{"formula": "monoclinic ZrO2", "sg": "P2_1/c", "case": "La_Zr, charge 0, spin 1/2, about C1 symmetry, nucleus: Zr with 7 O at 2.04 to 2.26 Å, 3.18 Å from the atom with the most spin", "xc": "PBEsol on HSE06 geometries", "remark": "a lower, rearranged state exists", "⁹¹Zr nuclear quadrupole coupling constant (NQCC) [MHz]": -21.1, "local spin population from Voronoi analysis [electrons]": -0.003}